crystal; space group; system; method; remark; result
Rb2IrO2F4; C2/m; S substituting for O, 1 in 8; DFT-r2SCAN; -; "M_tot per cell 4 μB; highest spin moment of any atom 0.456 μB"
chalcopyrite CdSiAs2; I-42d; Ir substituting for Si, 1 in 8; DFT (LDA); doubtful; "M_tot per cell 0.000 μB; highest spin moment of any atom 0.000 μB"
ilmenite-type zinc metasilicate; R-3, #148; Pt_Zn, 25% Pt; DFT-r2SCAN; -; "M_tot per cell 2 μB; highest spin moment of any atom 1.275 μB"
tetragonal magnesium boronitride (Mg3BN3); P4/mmm, #123; Na_Mg (5-fold site), 1 in 24; r2SCAN+rVV10; doubtful; "M_tot per cell 0.331 μB; highest spin moment of any atom 0.186 μB"
monoclinic Br4KNaTl2; P2/m, #10; Pb_Tl (site 1 of 2), 1 in 8; BLYP; -; "M_tot per cell 1 μB; highest spin moment of any atom 0.529 μB"
In4Al2P3As3; P3m1; Pb substituting for Al (site 1 of 2), 1 in 8; AM05; doubtful: the moment doesn't fit the electron count, so bands are partly filled on this k-mesh; "M_tot per cell 0.556 μB; highest spin moment of any atom 0.075 μB"
Ge4SSe3; -; Sb_Ge (site 1 of 3) in a sheet, 1 in 16; DFT-r2SCAN; doubtful: the k-mesh, or the interpolation on it, may be too coarse; "M_tot per cell 1 μB; highest spin moment of any atom 0.226 μB"
rhombohedral MnNa2O6Te; R3, #146; F_O (3-fold site), 1 in 24; DFT-PBEsol; doubtful: the moment doesn't fit the electron count, so bands are partly filled on this k-mesh; "M_tot per cell 12.9 μB; highest spin moment of any atom 3.221 μB"
K2NaInP2; C2/c; Se substituting for P, 1 in 8; MGGAC; doubtful: the moment doesn't fit the electron count, so bands are partly filled on this k-mesh; "M_tot per cell 0.572 μB; highest spin moment of any atom 0.102 μB"
monoclinic I3SbZn3; Pm, #6; Zn_Sb[0], 28-atom cell; HLE16; doubtful; M_tot per cell 0.988 μB
orthorhombic MoNi5Pt6; Cmmm, #65; Cu_Pt (next to 2 Mo, 6 Ni and 4 Pt), 1 in 18; BEEF-vdW; doubtful; M_tot per cell 6.41 μB
monoclinic AsGa3In2Sb4; Cm, #8; v_Ga[0] (site 3 of 3), 30-atom cell; optPBE-vdW; doubtful: the moment doesn't fit the electron count, so bands are partly filled on this k-mesh; "M_tot per cell 0.556 μB; highest spin moment of any atom 0.057 μB"
monoclinic strontium pyrotantalate (Sr2Ta2O7); C2/m, #12; N_O (3-fold site), 1 in 21; SCAN+rVV10; -; "M_tot per cell 1 μB; highest spin moment of any atom 0.568 μB"
hexagonal Bi2Ge3O9; P63/m, #176; W_Bi, 1 in 4; r2SCAN+rVV10; -; "M_tot per cell 3 μB; highest spin moment of any atom 1.519 μB"
Ca2PbI6; R-3m; neutral I vacancy (site 1 of 3), 36-atom cell; SCAN+rVV10; -; "M_tot per cell 1 μB; highest spin moment of any atom 0.045 μB"
LiAcSbH; P3m1; neutral H vacancy, 32-atom cell; DFT-r2SCAN; -; "M_tot per cell 1 μB; highest spin moment of any atom 0.039 μB"
Ga6PAs5; P31m; neutral As vacancy (site 1 of 2), 36-atom cell; DFT-HSE06; -; "M_tot per cell 1 μB; highest spin moment of any atom 0.064 μB"
stannite-type copper cobalt tin selenide; -; Ge_Sn, 1 in 4; N12; -; "M_tot per cell 0.000 μB; highest spin moment of any atom 1.842 μB"
Na6CoSe4; P63mc; neutral Se vacancy (7-fold site), 44-atom cell; r2SCAN+rVV10; doubtful; M_tot per cell 11.95 μB
monoclinic nickel tungsten oxide (NiWO4); P2/c, #13; Sc_W, 1 in 4; DFT-PBEsol; not the ground state; "M_tot per cell 5 μB; highest spin moment of any atom 1.279 μB"
orthorhombic CdSe2Te2Zn3; Amm2, #38; v_Cd[0], 32-atom cell; DFT-PBEsol; doubtful; "M_tot per cell 0.147 μB; highest spin moment of any atom 0.031 μB"
rhombohedral LaRbS2; R-3m, #166; v_La[0], 28-atom cell; DFT-r2SCAN; -; "M_tot per cell 3 μB; highest spin moment of any atom 0.276 μB"
TiBi2FeO6; R3; neutral Bi vacancy (site 1 of 2), 30-atom cell; DFT (LDA); -; "M_tot per cell 15 μB; highest spin moment of any atom 4.073 μB"
rocksalt tantalum(IV) carbide; Fm-3m, #225; Fe_Ta, 1 in 16; DFT-PBEsol; doubtful; M_tot per cell 2.562 μB
pseudobrookite-type dialuminium titanium pentaoxide; -; C_O (next to 3 Al and 1 Ti), 1 in 30; PBEsol+SOC; -; "M_tot per cell 2 μB; highest spin moment of any atom 0.717 μB; magnitude of the largest atomic orbital magnetic moment 0.001 μB"
CdZn5Te6; P3m1; Sb substituting for Zn (site 4 of 5), 1 in 15; DFT-PBEsol; doubtful: two programs disagree under PBEsol; M_tot per cell 0.106 μB
trigonal BaFeH8Mg2; P-3m1, #164; Cu_Mg, 1 in 6; DFT-r2SCAN; -; "M_tot per cell 1 μB; highest spin moment of any atom 0.267 μB"
monoclinic titanium trisulphide (TiS3); P21/m, #11; Co_Ti, 12.5% Co; DFT (LDA); doubtful: the moment doesn't fit the electron count, so bands are partly filled on this k-mesh; "M_tot per cell 0.745 μB; highest spin moment of any atom 0.422 μB"
BaMnO3; R3m; neutral O vacancy (site 1 of 3), 30-atom cell; r2SCAN+rVV10; -; "M_tot per cell 6 μB; highest spin moment of any atom 3.079 μB"
Bi2Se2Te; -; P_Se (6-fold site) in a sheet, 1 in 14; DFT-HSE06; doubtful; M_tot per cell 1 μB
monoclinic Hf5N4O6Zr; Cm, #8; v_Hf[0] (site 3 of 5), 32-atom cell; DFT-PBEsol; -; "M_tot per cell 3.967 μB; highest spin moment of any atom 0.859 μB"
triclinic Cl2N3S2V; P-1, #2; Va_N[0] (next to 2 S), 32-atom cell; DFT (LDA); -; "M_tot per cell 1 μB; highest spin moment of any atom 0.431 μB"